Simulation summary

* Ir7Rh2 (space group #162), (11-20)-oriented surface, 9.4 Å film: HSE06 density of states N(E) averaged over approximately E_F ± 0.2 eV 0.823 states/eV per atom
* TiPtCuAl (space group F-43m): PET-OMat-S (machine-learned potential) ΔE_f -0.72 eV atom⁻¹
* Cu2Si (space group #189), neutral copper-on-silicon antisite (Cu_Si) (site 1 of 2), 27-atom cell: r2SCAN average outward displacement of the defect's nearest neighbors 0.008 Å, maximum atomic displacement in the host lattice 0.157 Å
* Sc3P (space group Pnma), neutral P vacancy, 32-atom cell, Sc-rich: PET-MAD-S 1.6 (machine-learned potential) energy of formation 0.72 eV
* CaFePN (space group #129), (1 0 0)-oriented surface, 3.6 Å film: PBEsol E_vac − E_F 3.53 eV
* brownmillerite-type dicalcium aluminate, molybdenum at the aluminum position (Mo_Al) (6-fold site), 1 in 8: r2SCAN (remark: doubtful) computed widest DOS gap near the Fermi level E_F 2.051 eV
* Ba2MgTeO6 (space group #225), tantalum at the tellurium position (Ta_Te), 1 in 4: r2SCAN lattice parameter along the a axis 8.156 Å, mean dopant–neighbour distance over the 6 closest atoms 2.000 Å, volume change per atom 0.662 %
* wurtzite ZnSe (space group P63mc), Ta substituting for Zn, 12.5% Ta: PBEsol+SOC total spin moment m_s of the cell 2.918 μB, maximum local spin moment 1.529 μB, max. abs. orbital moment on a single atom 0.238 μB
* YNiCu (space group Pmma), (100) surface, 10.0 Å film: optPBE-vdW E_vac − E_F 3.85 eV
* Sc6In2N (space group Fm-3m), neutral H interstitial, 36-atom cell, from the pure elements: optB88-vdW (remark: doubtful: it includes the strain energy of another functional's geometry) energy of formation -0.76 eV
* ilmenite-type lithium niobate, selenium at the lithium position (Se_Li), 1 in 8: MS0 computed widest DOS gap near the Fermi level E_F 1.868 eV, computed HOMO-LUMO energy gap ΔE_HL 0.000 eV [experimental value: undoped LiNbO3 (R3c): band gap = 4.0 eV (approximate value)]
* HfZr5TiN7 (space group #8), chlorine at the nitrogen position (Cl_N) (site 2 of 7), 1 in 21: PBEsol energy of substitution 2.72 eV
* Ni4ZnO5 (space group #12), (1 0 0)-oriented surface, 8.5 Å film: PBEsol (remark: not the ground state) nearest-neighbor distance averaged over all atoms 1.886 Å, vertical distance between the film's topmost and bottommost nuclei 8.281 Å, shortest interatomic distance 1.800 Å
* Sc2GeTe (space group #166), neutral scandium-on-germanium antisite (Sc_Ge), 28-atom cell: PBEsol density of states N(E) averaged over approximately E_F ± 0.4 eV 0.512 states/eV per atom
* CaPdAgZn (space group #160): HSE06 density of states N(E) averaged over approximately E_F ± 0.4 eV 0.337 states/eV per atom
* chromium diphosphide (CrP2) (space group #12), (1 0 0)-oriented surface, 10.6 Å film: r2SCAN+rVV10 density of states N(E) averaged over approximately E_F ± 0.2 eV 0.385 states/eV per atom